Simulation summary

Crystal & Symmetry & Method & Result \\
\hline
MgZn$_5$Se$_2$Te$_4$ & P3m1 & GGA-PBEsol & D$_{calc}$ 5.272 g cm⁻³; average nearest-neighbor distance 2.554 Å; cell length a 4.210 Å; unit cell dimension c 20.92 Å; average of the 4 shortest interatomic distances from the Zn site 2.568 Å \\
niobium oxide diiodide & C2/m & HSE06+D3 & D$_{calc}$ 5.508 g cm⁻³; average nearest-neighbor distance 2.371 Å; cell length a 15.74 Å; b-axis length 3.847 Å; unit cell dimension c 7.490 Å; angle β between the conventional lattice vectors a and c 105.3 deg \\
HfPtSe$_4$ & C2/m & r2SCAN+D3(BJ) & D$_{calc}$ 8.060 g cm⁻³; average nearest-neighbor distance 2.564 Å; cell length a 13.48 Å; b-axis length 3.720 Å; unit cell dimension c 6.201 Å; angle β between the conventional lattice vectors a and c 114.0 deg \\
NiCo4Pd & P3m1 & GGA-PBEsol & D$_{calc}$ 9.904 g cm⁻³; average nearest-neighbor distance 2.430 Å; cell length a 2.529 Å; unit cell dimension c 12.13 Å; average of the 12 shortest interatomic distances from the Ni site 2.533 Å \\